DFT-HSE06 predicts that a Cu_P⁰ center (7-fold site) in Ca₃Mg₂Cu₂P₄ (No. 164) (supercell size: 33 atoms) has a computed widest gap in the density of states around EF of 0.304 eV and a computed E_LUMO − E_HOMO of 0.304 eV.
DFT-PBEsol predicts that MgZn₂S₃ (No. 44) has a ΔHf of -1.00 eV/atom.